Calculated properties

rev-vdW-DF2//r²SCAN+rVV10 gives the reaction [CO2]H* + RuO4 → [CO2]ORuO2(OH)* at a full inhibitor layer of HCOOH (bound by HCOOH + OH* → CHO2* + H2O; 1.4 per nm²), less one molecule per cell, on SiOCH model surface of methylated a-SiO2 (2.8 Si-CH3/nm², 1.4 OH/nm²) (1.45 nm² cell) (remark: not checked against measurements; one patch of a glass that a learned potential made; the slab may have a lower form) a transition-state level, with the zero of energy at the separated reactants of 0.35 eV, an energy barrier with respect to the adsorbed state of 0.78 eV and a ΔE_r for forming the adsorbed products from the non-interacting reactants of -1.55 eV.
DFT (r2SCAN) predicts that polar orthorhombic (Pca21) Hf0.5Zr0.5O2 with Ce on 6.25% of the cation sites ((111) film at 0% biaxial strain, one quasi-random Hf15Zr15Ce2O64 cell, single domain, axis 1 the long one and 3 along the polarization as counted from fluorite) (remark: not checked against measurements) has a piezoelectric tensor component e33 of -1.39 C/m2, a piezoelectric tensor component e31 of -1.82 C/m2, a piezoelectric tensor component e32 of -1.64 C/m2, a piezoelectric tensor component e15 of -0.25 C/m2 and a piezoelectric tensor component e24 of 0.68 C/m2.
hybrid DFT (HSE06) predicts that LuPtSi [Pnma, orthorhombic] (r2SCAN structure, axes b < a < c) has an average Fermi velocity of 7.22 ×10⁵ m/s.
rev-vdW-DF2 on r²SCAN+rVV10 geometries gives the reaction Nb-O + H2O → Nb-OH + H-O of one molecule with one Nb-O bond in amorphous Nb2O5 (at one 2 Å bond picked as typical, with the attacked Nb bonded to 6 O, and the leaving O to 2 Nb at an angle of 163° to the bond) (remark: the same calculation in r2SCAN+rVV10 missed its lab check on reaction energies; a learned potential made the glass; other bonds change too; the search is unsure in glasses with a metal; the attacked bond doesn't fully break) a net reaction energy E_rxn (reference: molecule in vacuum and empty glass matrix, negative values favorable) of 0.30 eV.
r²SCAN + Boltzmann transport with a constant mean free path predicts that LaPtSi2 [Cmcm, orthorhombic] (r2SCAN structure, axes c < a < b) (remark: this method missed its lab check; so anisotropic that a polycrystal's value can lie far from the mean) has an ordinary R_H (B ∥ a, B → 0, 295 K) of 4.57 ×10⁻¹⁰ m³/C, an ordinary low-field Hall coefficient R_H for B ∥ b at 295 K (negative for electrons) of 2.06 ×10⁻¹⁰ m³/C, a low-field ordinary Hall coefficient R_H at 295 K for B ∥ c of 3.71 ×10⁻¹⁰ m³/C and an ordinary R_H at 295 K (low-field limit, directional average, negative if electron-like) of 3.45 ×10⁻¹⁰ m³/C.
LAK on r²SCAN geometries predicts that a Zn atom (bonded to 5 O; 3.82 Å from the defect) at an O vacancy holding two H (charge 0; as two H on metals; the missing O was bonded to 1 Ga and 3 Zn; nearest metals Zn at 1.7 Å, Zn at 1.9 Å, Zn at 2.5 Å, Ga at 3.1 Å and In at 3.4 Å) in amorphous InGaZnO4 (remark: such values missed their lab check; a learned potential made the glass) has a ⁶⁷Zn quadrupole coupling C_Q (eQV_zz/h) of -14.2 MHz.
DFT (r2SCAN) gives substitutional Co on the Si site at the Si-terminated CoSi2(111)/N-terminated WC-type TaN(0001) coincidence interface (substituting for Si 2.9 Å from the interface plane, one antisite atom per 0.86 nm², matched at 7:12 surface cells, rotated by 10.9°, TaN strained by -2.2% and -2.2%) (remark: not checked against measurements; an idealized interface, with no sites tried inside the TaN; a lower structure may exist; the clean interface may be only metastable; the antisite atom relaxes over 1 Å off that site) a solute segregation energy, referenced to a substitutional site in bulk CoSi2 (negative values favour segregation) of -0.08 eV.
DFT-PBEsol predicts that anatase TiO2 co-doped with 1 N substituting for O and 1 interstitial H per 8 formula units (lowest arrangement found, stress-free, space group Cm, the ideal anatase cell's axes a ≤ b, single domain at 0 K and fixed strain) (remark: the same calculation in r2SCAN+rVV10 missed its lab check) has a ⟨ε_s⟩ of 50.7, an ε_s along a of 56.5, a static relative permittivity along the b axis of 66.2 and a static dielectric constant along c of 29.4.
harmonic transition-state theory on optB88-vdW//rev-vdW-DF2 gives the reaction NH3* → NH2* + H* on Ir(111) precovered with 3.1 acac per nm² (1.61 nm² cell, acac: acetylacetonate) (remark: the same calculation in rev-vdW-DF2 missed its lab check on clean surfaces' barriers; the layer rearranges into a higher form than its reference, and a lower one may exist; the layer has a lower arrangement that the search missed; the layer rearranges into a lower form than its reference; the search may have missed a lower arrangement of the layer) a log10(k_1/s⁻¹), forward step, T = 200 °C of 2.7, a log10(k_1/s⁻¹), forward step, T = 300 °C of 4.5 and a log10(k_1/s⁻¹), forward step, T = 400 °C of 5.9.
HSE06-D3(BJ)//r²SCAN+rVV10 predicts that the reaction O-H* + Hf(NEtMe)4 → O-Hf(NEtMe)3* + HNEtMe (first ligand exchange) on hydroxylated monoclinic-phase HfO2 (001), bridging OH site density 7.6 per nm² (1.06 nm² cell) (remark: r2SCAN+rVV10 missed its lab check on barriers; no saddle was found; the barrier from the intact adsorbed state is unknown) has an effective energy barrier including the desorption step (largest climb from any state to any later state) of 0.61 eV.
r²SCAN+rVV10 gives P21/c ZrO2 co-doped with 6.25% Gd and 3.12% Ge on the cation sublattice, charge-compensated by vacancies on 1.56% of O sites (stress-free, one quasi-random Zr29Gd2GeO63 cell) a unit-cell angle β of 99.3 deg and an average volume per cation of 35.49 Å^3.
r²SCAN+rVV10 predicts that the removal of one surface atom as NH3(g) on β-Si3N4(0001) with 6.0 F and 6.0 NH per nm², after adsorbing 4.0 HF per nm² (1.50 nm² cell) (remark: not checked against measurements; a rebuilt layer, which a real surface needn't reach; an upper bound) has a lowest removal energy found among the sites, with any ligands supplied by the surface of 1.15 eV.
DFT-PBEsol predicts that Zn-doped α-PbO2-type TiO2 (1 Zn_Ti + 1 V_O per 16 f.u.) (lowest arrangement found, stress-free) (remark: the same calculation in r2SCAN+rVV10 missed its lab check; these methods wrongly put other TiO2 phases below rutile; the α-PbO2-type cell's phonons weren't tested) has an energy difference ΔE relative to the rutile structure of 13.4 meV per formula unit.
r²SCAN on r²SCAN+rVV10 geometries predicts that a surface Ru atom (bonded to H and 9 Ru, and to Si of the adsorbate; 0.1 Å above the adsorbate-free surface's top heavy atom; one of 2 alike) beside reacted SiH3(NEt2) (split into C4H10NSi (on Ru) and 3 × H (on Ru)) on adsorbate-free Ru (0001) facet (coverage 0.99 per nm²) (remark: other products may be lower) has a ground-state q_Bader(Ru) of -0.24 e and a final-state partial charge on Ru from Bader analysis, including the charge of the core hole of -0.52 e.
rev-vdW-DF2 predicts that Al(CH3CH(CH2)CH3)2(2,4-pentanedionate) adsorbed on a (110)-oriented NiAl substrate with a mixed Al/Ni terminating layer (acac: acetylacetonate) has a ZPE change on adsorption of -0.02 eV, a net Bader charge of the adsorbate of -1.41 e, an adsorbate-induced work function change, one adsorbate per 1.64 nm² of -0.39 eV and an ω_max of the adsorbate (harmonic) of 3021 1/cm.
r²SCAN+rVV10 predicts that polar orthorhombic (Pca21) ZrO2 with Sr on 3.12% of the cation sites and compensating vacancies on 1.56% of the O sites ((111) film at +1% biaxial strain, one quasi-random Zr31SrO63 cell, uniform polarization reversal with oxygen crossing the cation planes, through Pbcm) (remark: not checked against measurements) has an energy barrier to polarisation reversal, ΔE_b of 134.4 meV per formula unit, a reaction energy of polarization switching, E_final − E_initial, without dopant rearrangement of 0.1 meV per formula unit, a switched charge density along c divided by two (P_s) of 66.2 μC cm⁻² and a spontaneous polarization in the film thickness direction of 38.1 μC cm⁻².
LAK predicts that D024 HfPt3 [P63/mmc] (r2SCAN structure) has an average Fermi velocity of 6.24 ×10⁵ m/s.
RPBE on rescaled r²SCAN geometries (VASP) predicts that Cu on Al's site at the coherent twin boundary on (111) in Al [Fm-3m, cubic] (relative to its site in the bulk) (remark: not checked against measurements) has a relative energy of the site with local hexagonal stacking at a distance of 0.0 Å from the middle of the fault of 0.024 eV, a site energy at 2.3 Å from the fault center (cubic stacking) of 0.028 eV and a site energy at 4.6 Å from the fault center (cubic stacking) of -0.014 eV.
DFT (r2SCAN) gives a Zn atom (bonded to 4 O; 3.51 Å from the defect) at interstitial H (charge +1; as a hydroxyl; nearest metals Ga at 2.5 Å, Ga at 2.6 Å, In at 2.9 Å, In at 3.3 Å and Zn at 3.5 Å) in In-Ga-Zn oxide (amorphous, 1:3:2 metal atomic ratio) (remark: such values missed their lab check; a learned potential made the glass) a ⁶⁷Zn quadrupole coupling C_Q (eQV_zz/h) of 34.3 MHz and an EFG asymmetry parameter η of 0.24.
a collision-limit estimate on ωB97M(2)//PBE0-D3(BJ) predicts that the gas-phase reaction AlH2(vinyl) → AlH2 + vinyl (remark: not checked against measurements) has a maximum possible log10 k∞ at 200 °C, k∞ in s⁻¹ of -24.5, a maximum possible log10 k∞ at 300 °C, k∞ in s⁻¹ of -17.1 and a maximum possible log10 k∞ at 400 °C, k∞ in s⁻¹ of -11.9.
one-shot HSE06 on r²SCAN+rVV10 orbitals and geometries gives a free-standing rutile (P42/mnm) TiO2(110) slab with 4 cation layers (bare) (remark: this method missed its lab check; the k-mesh can miss a band edge) an ionization energy (IE) from the bulk VBM to the mean vacuum level of the two faces of 8.15 eV.
HSE06+rVV10 on r²SCAN+rVV10 geometries gives individual Ru atom on a free-standing 1H-MoTe2 monolayer in which O occupies one Te site of the upper Te plane (where it lands from above, in a periodic sheet of 63 atoms) a highest occupied level relative to vacuum on the atom side of -5.24 eV and a LUMO energy relative to the vacuum level on the atom's side of -4.17 eV.
CCSD(T)//ωB97X-D3(BJ) predicts that gaseous HfMeF (name: fluoro(methyl)hafnium) (remark: not checked against measurements; the spin-orbit correction may lower a closed shell slightly too much) has a vertical ionization potential of 7.31 eV, an adiabatic ionization energy of 7.13 eV, a vertical EA of 0.43 eV and an adiabatic electron affinity E_ea of 0.53 eV.
r²SCAN+rVV10 gives MeOH adsorbed on bare Ge(100), with buckled dimers (p(2×2)) (coverage 0.78 per nm², intact) a net Bader charge of the adsorbate of 0.04 e and a VL shift upon adsorption of -0.51 eV.
rev-vdW-DF2 with spin-orbit coupling predicts that two-layer PtSe2 with antiparallel alignment and atomic planes ordered AbC AcB from bottom to top (sites lettered from the bottom, anions in capitals, doped by two symmetric gates, carriers at 300 K, atoms held fixed) (remark: not checked against measurements) has a fraction of the added charge held by layer 1 from the bottom with the stack doped to 0.3×10¹³ electrons per cm² of 0.45, a fraction of the added charge held by layer 2 from the bottom with the stack doped to 0.3×10¹³ electrons per cm² of 0.55, a fraction of the added charge held by layer 1 from the bottom with the stack doped to 1×10¹³ electrons per cm² of 0.45, a fraction of the added charge held by layer 2 from the bottom with the stack doped to 1×10¹³ electrons per cm² of 0.55, a fraction of the added charge held by layer 1 from the bottom with the stack doped to 3×10¹³ electrons per cm² of 0.45 and a fraction of the added charge held by layer 2 from the bottom with the stack doped to 3×10¹³ electrons per cm² of 0.55.
PBE0-D3(BJ)//ωB97X-D3(BJ) gives the gas-phase dissociative ionization e⁻ + GeCl2(SMe2) → GeCl(SMe2) + Cl⁺ + 2 e⁻ (remark: not checked against measurements) a 0 K thermochemical threshold energy of 16.96 eV.
HSE06 on r²SCAN+rVV10 geometries predicts that zincblende GaN with 8.33% Gd cation substitution (stress-free, one quasi-random Ga44Gd4N48 cell) (remark: not checked against measurements) has an energy relative to the wurtzite phase of 29.6 meV per formula unit.
HSE06 on r²SCAN+rVV10 geometries gives antipolar Pbca ZrO2 co-doped with 6.25% Al and 6.25% Y on the cation sublattice and charge-compensated by 3.12% vacancies on the O sublattice (stress-free, one quasi-random Zr28Al2Y2O62 cell) (remark: not checked against measurements) a calculated band gap E_g (counting any defect levels) of 5.3 eV.
LAK on r²SCAN geometries gives an O atom (bonded to 1 In and 3 Zn at 2.00 to 2.09 Å) in In-Ga-Zn oxide (amorphous, 2:1:2 metal atomic ratio) (defect-free, quenched sample 3) (remark: such values missed their lab check; a learned potential made the glass) an electric quadrupole coupling constant C_Q of the O-17 nucleus of 1.41 MHz.
LAK gives RbHg2 [Imma] (r2SCAN structure, axes a < b < c) an average Fermi velocity of 6.19 ×10⁵ m/s.
ωB97M-V//ωB97X-D3(BJ) gives the dipolar dissociation (DD) channel e⁻ + TaO(NH2)2 → [NH2]⁻ + [TaO(NH2)]⁺ + e⁻ (gas phase) (remark: not checked against measurements) a 0 K thermochemical threshold energy of 11.22 eV.
DFT (r2SCAN) predicts that an O atom (bonded to 3 Ga; 2.28 Å from the defect) at an O vacancy holding one H (charge -1; as H on metal; the missing O was bonded to 3 Ga; nearest metals Ga at 1.7 Å, Ga at 1.8 Å, Ga at 2.5 Å, Ga at 3.0 Å and Ga at 3.7 Å) in amorphous Ga2O3 (a-Ga2O3) (remark: such values missed their lab check; a learned potential made the glass; metals trap two of the electrons, and in HSE06 such forms are almost never as stable as charge +1) has an electric quadrupole coupling constant C_Q of the O-17 nucleus of 5.30 MHz and an EFG asymmetry parameter η of 0.83.